Calculated properties

TiZn3 (space group P63/mmc)
functional: r²SCAN
elastic constant C11: 176 GPa
elastic constant C12: 99.7 GPa
elastic constant C13: 63.1 GPa
elastic constant C33: 235 GPa
elastic constant C44: 50.1 GPa

Bi₃GeS₆ (space group Cmc2₁)
functional: r2SCAN+rVV10
elastic constant C44: 10.9 GPa
elastic constant C55: 15.0 GPa
elastic constant C66: 16.0 GPa

CrNiRuRh (space group Pmmm)
functional: r²SCAN
elastic constant C11: 271 GPa
elastic constant C12: 137 GPa
elastic constant C13: 142 GPa
elastic constant C22: 300 GPa
elastic constant C23: 155 GPa
elastic constant C33: 339 GPa

In₂Se₃ (space group Cc)
functional: r2SCAN+rVV10
elastic constant C11: 52.5 GPa
elastic constant C12: 19.0 GPa
elastic constant C13: 14.9 GPa
elastic constant C22: 47.6 GPa
elastic constant C23: 11.2 GPa
elastic constant C33: 65.8 GPa

Pt₂InBi₂ (space group P2₁/m)
functional: r²SCAN
elastic constant C11: 86.7 GPa
elastic constant C12: 54.0 GPa
elastic constant C13: 68.3 GPa
elastic constant C22: 81.1 GPa
elastic constant C23: 60.4 GPa
elastic constant C33: 97.6 GPa

C₃₂H₃₆FeN₄ (space group P-1)
functional: r2SCAN+rVV10
elastic constant C11: 22.0 GPa
elastic constant C12: 13.2 GPa
elastic constant C13: 10.5 GPa
elastic constant C22: 17.4 GPa
elastic constant C23: 12.1 GPa
elastic constant C33: 23.9 GPa

VFePt2 (space group P4/mmm)
functional: r²SCAN
elastic constant C11: 315 GPa
elastic constant C12: 181 GPa
elastic constant C13: 143 GPa
elastic constant C33: 355 GPa
elastic constant C44: 138 GPa
elastic constant C66: 189 GPa

Ba₃CaGe₂ (space group Ibam)
functional: r²SCAN
elastic constant C11: 29.2 GPa
elastic constant C12: 18.7 GPa
elastic constant C13: 6.8 GPa
elastic constant C22: 48.4 GPa
elastic constant C23: 19.5 GPa
elastic constant C33: 41.1 GPa

Ca₂Cu₂Al (space group Immm)
functional: r²SCAN
elastic constant C44: 29.2 GPa
elastic constant C55: 21.3 GPa
elastic constant C66: 50.4 GPa

C₁₁H₈Cl₂N₂OZn (space group C2/c)
functional: r2SCAN+rVV10
elastic constant C46: 0.5 GPa

SrRhSbO₆ (space group P312)
functional: r²SCAN
elastic constant C11: 216 GPa
elastic constant C12: 115 GPa
elastic constant C13: 57.7 GPa
elastic constant C33: 105 GPa
elastic constant C44: 39.7 GPa
elastic constant C15: 16.0 GPa

Ca2Co2Ge2N (space group C2/m)
functional: r²SCAN
elastic constant C46: 10.8 GPa